F<sub>6</sub>SnTh (P3), compare: mixture by RPBE -> volume V from the Hammer–Hansen–Nørskov functional (RPBE) 19.78 A^3/atom, RPBE formation energy -3.290 eV/atom
Be<sub>3</sub>Eu<sub>4</sub>Si<sub>5</sub> (P-6m2) by DFT-r2SCAN -> total magnetic moment per atom 2.39 μB/atom
BaSrDyNbO6 (F-43m) by DFT-HSE06 (remark: 4f moments left out) -> total magnetic moment per atom 0.00 μB/atom
AgSe2Cl6 (P-1) by r²SCAN+rVV10 -> calculated density 3.26 g/cm^3, decomposition energy (negative if stable) 70 meV per atom, cohesive energy (E<sub>coh</sub>) 2.27 eV/atom
Ge<sub>4</sub>K<sub>2</sub>O<sub>9</sub> (P6<sub>3</sub>/m) by G0W0 from r²SCAN -> computed difference between the direct and fundamental G0W0 band gaps without excitonic effects 0.21 eV
Cu<sub>9</sub>Na<sub>6</sub>O<sub>32</sub>P<sub>8</sub> (P-1) by DFT-r2SCAN -> binding energy averaged over all Na atoms in the crystal 4.65 eV/atom, (V<sub>filled</sub> − V<sub>empty</sub>)/V<sub>empty</sub> for Na insertion 7.7 %, mean deinsertion voltage from the starting composition to the Na-free host 4.65 V, energy above the convex hull of competing phases for the host emptied of all sodium 87 meV per atom, hull distance of the fully Na-depleted structure 87 meV per atom
CrMoN<sub>2</sub> (R3m) by DFT-r2SCAN -> shear elastic modulus 162 GPa, Young's modulus 409 GPa
Br<sub>2</sub>FFe (C2/c) by r²SCAN+U+rVV10 -> volume per atom 22.7 A^3/atom
Al<sub>3</sub>F<sub>13</sub>Rb<sub>2</sub>Tl<sub>2</sub> (P2<sub>1</sub>/m) by r²SCAN+rVV10 -> total magnetic moment per atom 0.00 μB/atom
MnN<sub>2</sub>Sn (I-42d) by DFT-r2SCAN -> total magnetic moment per atom 0.00 μB/atom
L12 Ni3Sn (Pm-3m) by DFT-r2SCAN -> shear elastic modulus 86 GPa, Young's modulus 224 GPa
Bi<sub>2</sub>O<sub>3</sub> (P-3m1) by DFT-r2SCAN -> calculated density 10.10 g/cm^3, decomposition energy (negative if stable) 103 meV per atom, cohesive energy (E<sub>coh</sub>) 3.80 eV/atom; vs observed: Bi2O3 (P21/c): cohesive energy 3.61 eV per atom (heats of formation); Bi2O3 (α (bismite), P21/c): density 9.371 g/cm³ (298 K, X-ray density)